{"compound": "SiH2 on an a-HfO2 surface with an OH density of 6.7 nm⁻²", "system": "coverage 0.84 per nm², reacted: SiOH3 (with OH from the surface, on O)", "method": "ωB97M-V//r²SCAN+rVV10", "remark": "not checked against measurements; one small patch, and a learned potential made the glass; other products may be lower", "reactive adsorption energy E_ads vs. gas-phase adsorbate (more negative = stronger binding) [eV]": -0.61}